Simulation summary

With r²SCAN+D4, we obtain for K2CdThTeS3 (Pm) a mean electron effective mass of 0.62 electron masses. With DFT (PBEsol), we obtain for Bi₄Sr₄Rb₃K (I4mm, tetragonal) (+3.6% biaxial strain in the (001) plane, other dimensions held) an energy relative to the unstrained cell of 10.70 meV/atom and a mean in-plane stress, positive in tension of 0.960 GPa. With PET-OMAD-S (machine-learned potential), we obtain for ScGe₂TaO₆ (Amm2, orthorhombic) a bulk modulus of 105 GPa. Calculations on AgRu₄Nb₃ (I4/mmm, tetragonal) (on the lattice of Nb3Ru4Cu) with WC yield a density of states within about 0.2 eV of the Fermi level of 0.382 states/eV per atom.